First-principles data

crystal	symmetry	functional	remark	formation enthalpy [eV/atom]	expt.
GeSi2C2Sn	P3m1	DFT (PBE)	doubtful: it includes the strain energy of another functional's geometry	0.5	-
Pt4SSe4Te3	Pm	DFT (LDA)	doubtful: it includes the strain energy of another functional's geometry	-0.3	-
cuprite dicopper oxide	-	MACE-MPA-0 (machine-learned potential)	-	-0.5	formation enthalpy = -168.6 kJ/mol (cuprite, 298 K)
Pt₂WTaTe₈	P2/m, no. 10	PET-MAD-S 1.6 (machine-learned potential)	-	-0.2	-
ordered Ge₀.₂₅Si₀.₇₅	P3m1, no. 156	DFT (LDA)	-	0.0	-
Cr₂Mo₅	Fmmm, no. 69	DFT (r2SCAN)	doubtful: it includes the strain energy of another functional's geometry	0.2	-
Ba3Hf2Te7	I4/mmm	DFT (PBEsol)	-	-1.2	-
CsCl-type AgLa	Pm3̄m, no. 221	DFT (PBE)	-	-0.3	-
In2GaAlN4	P3m1	WC	doubtful: it includes the strain energy of another functional's geometry	-0.4	-
Al₂NP	R3m, no. 160	PET-MAD-S 1.6 (machine-learned potential)	-	-0.8	-
Nb4Co7Ge6	Im-3m	LAK	doubtful: it includes the strain energy of another functional's geometry	-0.1	-
Ni₂PI	R3̄m, no. 166	DFT (PBEsol)	-	-0.2	-
Sb₂AsClI₂	Pmc2₁, no. 26	DFT (LDA)	-	-0.5	-
ZnPb₂F₆	I4/mmm, no. 139	DFT (PBE)	-	-2.3	-
strontium metagermanate	R32, no. 155	PBE+D3	doubtful: it includes the strain energy of another functional's geometry	-2.0	-
BiAlO₄	P3₂21, no. 154	DFT (r2SCAN)	doubtful: it includes the strain energy of another functional's geometry	-1.7	-
PtNiCo₂	I4/mmm, no. 139	SevenNet-0 (machine-learned potential)	-	-0.1	-
niobia	Pmmn, no. 59	SevenNet-0 (machine-learned potential)	-	-2.6	Nb2O5 (phase not stated): formation enthalpy = -455.2 kcal/mol (298 K, combustion calorimetry)
GeSc₂Te₄	R3̄m, no. 166	rev-vdW-DF2	doubtful: it includes the strain energy of another functional's geometry	-0.9	-
SnAu₂Ag	Pmm2, no. 25	DFT (LDA)	doubtful: it includes the strain energy of another functional's geometry	-0.1	-
Sn₃HfO₈	C222, no. 21	DFT (PBEsol)	-	-2.2	-
lanthanum scandium oxide	C2/m, no. 12	rSCAN	doubtful: it includes the strain energy of another functional's geometry	-3.8	-
Li2SbNbO6	R3	MACE-MPA-0 (machine-learned potential)	-	-2.2	-
Co₅N₈	F4̄3m, no. 216	optB88-vdW	doubtful: it includes the strain energy of another functional's geometry	0.5	-